{"formula": "beta-Nb2N", "sg": "P-31m", "case": "neutral nitrogen vacancy (site 1 of 2), 27-atom simulation cell, Nb-rich chemical potentials", "xc": "PET-OMat-S (machine-learned potential)", "E_form [eV]": 0.47}
{"formula": "akimotoite (MgSiO3)", "case": "neutral hydrogen interstitial defect, 40-site supercell, all Δμ = 0 relative to the elemental phases", "xc": "SevenNet-0 (machine-learned potential)", "E_form [eV]": 2.04}
{"formula": "LiC", "sg": "Immm", "case": "neutral native carbon interstitial, 32-atom simulation cell, C-rich chemical potentials", "xc": "DFT (r2SCAN)", "remark": "doubtful: it includes the strain energy of another functional's geometry", "E_form [eV]": 2.07}
{"formula": "BiSb3Se3Te3", "sg": "P1", "case": "neutral Sb-on-Te antisite (next to 3 Sb), 30-atom cell, from the pure elements", "xc": "MACE-MPA-0+D3(BJ) (machine-learned potential)", "E_form [eV]": 0.48}
{"formula": "YLaSb2Te2", "sg": "P4mm", "case": "neutral Te interstitial, 24-atom cell, from the pure elements", "xc": "PET-OMAD-S (machine-learned potential)", "E_form [eV]": 3.10}
{"formula": "YCI", "case": "neutral carbon vacancy in a sheet, 24-site supercell, all Δμ = 0 relative to the elemental phases", "xc": "DFT (PBEsol)", "E_form [eV]": 0.38}
{"formula": "KSn2AsBr2", "sg": "P-6m2", "case": "neutral arsenic-on-bromine antisite defect, 24-site supercell, all Δμ = 0 relative to the elemental phases", "xc": "DFT (PBE)", "remark": "doubtful", "E_form [eV]": 2.45}
{"formula": "Mg3P2", "sg": "P-3m1", "case": "neutral Mg vacancy (4-fold site), 30-atom cell, Mg-rich", "xc": "SevenNet-l3i5 (machine-learned potential)", "E_form [eV]": 1.53}